| crystal | space group | system | theory | remark | result |
|---|---|---|---|---|---|
| WSi$_2$ | I4/mmm | vacancy-mediated migration of potassium, occupying the Si lattice site, associated with a missing Si atom | optB86b-vdW on r²SCAN geometries | not checked against measurements; activation energies built on it missed their lab check | activation energy for migration within the (001) plane 1.39 eV; upper bound on the barrier to 3D long-range migration, E$_m$ 2.10 eV; highest saddle-point energy for solute jumps, relative to the most stable solute–vacancy pair 0.34 eV |
| Ru$_2$Al$_3$ | I4/mmm | vacancy-mediated migration of nickel, occupying the Ru lattice site, associated with a missing Ru atom | RPBE on r²SCAN geometries | not checked against measurements; an upper bound; activation energies built on it missed their lab check | activation energy for migration within the (001) plane 3.04 eV; upper bound on the barrier to 3D long-range migration, E$_m$ 5.68 eV; highest saddle-point energy for solute jumps, relative to the most stable solute–vacancy pair 2.39 eV |
| cubic CaF$_2$ | - | potassium diffusing interstitially, path: the lowest for long-range travel, charge +1 | GGA-PBEsol | not checked against measurements | migration barrier 2.11 eV; migration volume ΔV$_m$ = ∂E$_m$/∂P 8.0 Å3; lowest slope of migration energy vs. tensile biaxial strain in the (001) plane among hop orientations -75 meV/%; dE_m/dε for in-plane biaxial strain, (001) plane (ε > 0 in tension, max. over orientations) -52 meV/%; minimum strain derivative of the migration barrier over orientations, uniaxial stress along [110] (tensile strain positive) -76 meV/%; largest (most positive) strain coefficient of the migration energy among orientations, under uniaxial tension along [110] 49 meV/% |
| Hf | P63/mmc | Cr migration by the vacancy mechanism, on Hf's site, paired with a vacancy of Hf | RPBE on r²SCAN geometries | not checked against measurements | activation energy for migration within the (001) plane 0.75 eV; upper bound on the barrier to 3D long-range migration, E$_m$ 0.78 eV; highest saddle-point energy for solute jumps, relative to the most stable solute–vacancy pair 0.75 eV; impurity–vacancy binding energy (positive if attractive) -0.02 eV |